DFT results

H-terminated Si(111) (one H per top-layer Si atom), surface Si atom (bonded to 2 Si, and to 2 O of the adsorbate; 0.7 Å above the adsorbate-free surface's top heavy atom) beside reacted H2O2 (split into 2 × OH (on Si)), adsorbed at an areal density of 0.87/nm² / r2SCAN on r2SCAN+rVV10 geometries (remark: other products may be lower) / ground-state partial charge on Si from Bader analysis 1.72 e / final-state Bader charge of Si, including the core-hole charge 0.94 e
amorphous Si3N4 surface with 4.3 NH2 and 4.3 NH groups per nm², surface Si atom (bonded to 3 N, and to N of the adsorbate; 1.3 Å below the adsorbate-free surface's top heavy atom) beside intact adsorbed Hf(NMe2)4, adsorbed at an areal density of 0.86/nm² / r2SCAN on r2SCAN+rVV10 geometries (remark: one small patch, and a learned potential made the glass; the surface is metastable, as it has a lower form; a bond of the surface opens) / ground-state partial charge on Si from Bader analysis 3.05 e / final-state Bader charge of Si, including the core-hole charge 2.95 e
α-quartz SiO2 [P3221], interstitial Si, charge +2 / r2SCAN meta-GGA / Bader charge of one Si atom 3.2 Å from the defect center 3.23 e / Bader charge of one O atom 3.3 Å from the defect center -1.66 e / Bader charge of one Si atom 3.4 Å from the defect center 3.23 e / Bader charge of one Si atom 3.5 Å from the defect center 3.23 e / O Bader charge (mean of 2 atoms, 3.8 Å from defect centre) -1.65 e / Bader charge of one Si atom 4.1 Å from the defect center 3.21 e
Si-terminated bare CoSi2(111) surface (outermost trilayer Si-Co-Si), surface Si atom (bonded to 4 Co and 2 Si, and to O of the adsorbate; 1.3 Å below the adsorbate-free surface's top heavy atom; one of 2 alike) beside reacted O2 (split into 2 × O (on Si)), adsorbed at an areal density of 0.91/nm² / r2SCAN on r2SCAN+rVV10 geometries (remark: other products may be lower) / ground-state partial charge on Si from Bader analysis 1.18 e / final-state Bader charge of Si, including the core-hole charge 0.38 e
clean NiSi(010) (Pnma setting, b the shortest axis), surface Si atom (bonded to 4 Ni and Si, and to Cl of the adsorbate; 0.1 Å above the adsorbate-free surface's top heavy atom) beside reacted GaCl3 (split into Cl2Ga (on Ni and Si) and Cl (on Si)), adsorbed at an areal density of 0.89/nm² / r2SCAN on r2SCAN+rVV10 geometries (remark: the thin slab distorts; the surface is metastable, as it has a lower form; other products may be lower) / ground-state partial charge on Si from Bader analysis 0.91 e / final-state Bader charge of Si, including the core-hole charge 0.13 e